Simulation summary

Within rev-vdW-DF2, the reaction CH2CHC* → CHCHC* + H* on Ir(100) is found to have a C-H bond length in the transition state (breaking bond) of 1.41 angstrom, an imaginary frequency of the transition state (magnitude, rigid slab) of 604 cm^-1, a Q$_{ads}$^TS (Bader, net) of -0.37 e and a zero-point vibrational energy correction to the forward reaction barrier of -0.12 eV. Within rev-vdW-DF2, CH$_{3}$CH(CH$_{3}$)OH(ads) → CH$_{3}$C(CH$_{3}$)OH(ads) + H(ads) on Ru(0001) at an O precoverage of 9.8 nm⁻² (1.02 nm² cell) (remark: the barrier may be too high, as the path starts above the reactants' lowest state; the barrier may be too low, as DFT didn't follow the whole path) is found to have a C-H bond length in the transition state (breaking bond) of 1.72 angstrom, an imaginary frequency of the transition state (magnitude, rigid slab) of 575 cm^-1, a Q$_{ads}$^TS (Bader, net) of 0.30 e and a zero-point vibrational energy correction to the forward reaction barrier of -0.21 eV. Within rev-vdW-DF2, the reaction Mo((CH3)3CN)2(N(CH3)2)2* + O* → Mo((CH3)3CN)2(CH3NCH2)(N(CH3)2)* + OH* on Mo(321) precovered with 7.8 O per nm² (1.67 nm² cell) (remark: the layer rearranges into a higher form than its reference, and a lower one may exist) is found to have a C-H bond length in the transition state (breaking bond) of 1.43 angstrom, a H-O bond length in the transition state (forming bond) of 1.23 angstrom, an imaginary frequency of the transition state (magnitude, rigid slab) of 1528 cm^-1, a Q$_{ads}$^TS (Bader, net) of -1.89 e and a zero-point vibrational energy correction to the forward reaction barrier of -0.16 eV. Within rev-vdW-DF2, CNC(CH3)NC(ads) → CNC(CH2)NC(ads) + H(ads) on the Ni(111) surface is found to have a C-H bond length in the transition state (breaking bond) of 1.83 angstrom, an imaginary frequency of the transition state (magnitude, rigid slab) of 422 cm^-1, a Q$_{ads}$^TS (Bader, net) of -0.82 e and a zero-point vibrational energy correction to the forward reaction barrier of -0.21 eV. the reaction Rh(acac)(cod)* → Rh(CH3C(O)CHC(CH2)O)(cod)* + H* on Rh(211) precovered with 7.9 O per nm² (1.78 nm² cell, acac: acetylacetonate, cod: 1,5-cyclooctadiene) was studied in rev-vdW-DF2, where its C-H bond length in the transition state (breaking bond) equals 1.57 angstrom, its imaginary frequency of the transition state (magnitude, rigid slab) equals 931 cm^-1, its Q$_{ads}$^TS (Bader, net) equals 0.53 e and its zero-point vibrational energy correction to the forward reaction barrier equals -0.15 eV. the reaction CH* → C* + H* on Al-terminated Ni2Al3(10-11) was studied in rev-vdW-DF2, where its C-H bond length in the transition state (breaking bond) equals 1.79 angstrom, its imaginary frequency of the transition state (magnitude, rigid slab) equals 1154 cm^-1, its Q$_{ads}$^TS (Bader, net) equals -2.85 e and its zero-point vibrational energy correction to the forward reaction barrier equals -0.14 eV. splitting of chemisorbed CH$_{3}$ into adsorbed CH$_{2}$ and a hydrogen adatom on Al-terminated NiAl(100) was studied in rev-vdW-DF2, where its C-H bond length in the transition state (breaking bond) equals 1.59 angstrom, its imaginary frequency of the transition state (magnitude, rigid slab) equals 1322 cm^-1, its Q$_{ads}$^TS (Bader, net) equals -1.45 e and its zero-point vibrational energy correction to the forward reaction barrier equals -0.17 eV. the reaction cod* → cyclo[CCH2CH2CHCHCH2CH2CH]* + H* on Al/Cu-terminated θ-CuAl2(101) (cod: 1,5-cyclooctadiene) was studied in rev-vdW-DF2, where its C-H bond length in the transition state (breaking bond) equals 1.49 angstrom, its imaginary frequency of the transition state (magnitude, rigid slab) equals 893 cm^-1, its Q$_{ads}$^TS (Bader, net) equals -1.01 e and its zero-point vibrational energy correction to the forward reaction barrier equals -0.17 eV.